Computed values

formula & theory & result \\
\hline
TiC metal gate on 2.1 nm of HfO$_2$ over 0.7 nm of SiO$_2$ with 2 aluminum atom(s) in the capping plane, 3 oxygen-plane and 4 contact-plane sites vacant, and 3 nitrogen plus 1 oxygen atoms in the second plane & VASP (PBE) & threshold voltage 1.04 V; log10 of the gate leakage -13.5 A/cm²; channel charge 1.44e-06 10¹²/cm²; effective work function 5.25 eV \\
TiN/1.8 nm HfO$_2$/0.7 nm SiO$_2$ gate stack (cap plane: 1 Ga, O-plane vacancies: 3, contact-plane vacancies: 4) & our DFT code (r²SCAN) & threshold voltage 0.0408 V; log10 of the gate leakage -2.77 A/cm²; effective work function 4.25 eV \\